Computed values

[rMS-RPBEl] Al3GaN2As2 (space group No. 6): density of states within about 0.4 eV of the Fermi level = 0.041 states/eV per atom
[DFT-HSE06] InAuLaSr (space group No. 216), Lu dopant on a La site (Lu_La), site fraction 1/8: substitution energy = 0.37 eV
[DFT-r2SCAN] Pd9Al2Bi (space group P4/mmm), Ag substituting for Pd (site 1 of 4), 1 in 36: density of states within about 0.4 eV of the Fermi level = 0.521 states/eV per atom
[DFT (LDA)] IrBaAs2 (space group No. 63), (001) face, 9.0 Å thick film: work function = 3.18 eV
[DFT-r2SCAN] Ga8Co2Mn (space group No. 65), (110) face, 6.4 Å thick film: net magnetic moment = 0.32 μB/atom
[TPSS] SnTiPb2O6 (space group No. 107): mean electron effective mass = 0.32 m_e
[DFT-PBEsol] GaSc3O (space group No. 63): density of states within about 0.2 eV of the Fermi level = 0.728 states/eV per atom, shear modulus (Hill average) = 74.63 GPa, Young's modulus (Hill average) = 181.9 GPa, Poisson's ratio (Hill average) = 0.219, longitudinal speed of sound in a polycrystal = 6.771 km/s, transverse speed of sound in a polycrystal = 4.062 km/s
[MS1] Ni4K2TeSe3 (space group No. 38): density of states within about 0.4 eV of the Fermi level = 0.724 states/eV per atom
[mBEEF] PdMoTi2 (space group No. 225), neutral Pd antisite on the Ti site (Pd_Ti), relative to the pure elements, supercell of 32 atoms (remark: doubtful: it includes the strain energy of another functional's geometry): formation energy = 1.32 eV
[r²SCAN+SOC] La5PdCu2 (space group Fmmm), neutral Cu-on-Pd antisite, 32-atom cell: density of states within about 0.4 eV of the Fermi level = 1.169 states/eV per atom
[DFT-PBEsol] Y3Ru3Ga8 (space group C2/m), Cu substituting for Ru (4-fold site), 1 in 6: density of states within about 0.4 eV of the Fermi level = 0.514 states/eV per atom
[DFT-HSE06] Ir2Ba4O9 (space group No. 164): density of states within about 0.4 eV of the Fermi level = 0.167 states/eV per atom, spin polarisation near the Fermi level = -100 %, largest spin moment on one atom = 0.989 μB